r²SCAN on r²SCAN+rVV10 geometries predicts that a C atom (in C8H11O2Si; bonded to 3 H and O; one of 2 alike) of the adsorbed product of the step O-H* + SiPh(OMe)3 → O-SiPh(OMe)2* + MeOH on silanol-terminated SiO2 (α-cristobalite, (101) face) with 4.9 single ≡Si–OH sites per nm² (coverage 0.61 per nm²) (remark: the product may have lower forms) has a ground-state Bader charge of C of 0.52 e, an atoms-in-molecules (AIM) charge on C with the core vacancy present and its charge counted of -0.57 e, a core-hole-induced increase in the adsorbate's Bader electron count (overestimates CT) of 0.07 and a highest minus lowest initial-state C 1s core-level shift (CLS) among like atoms of 0.21 eV.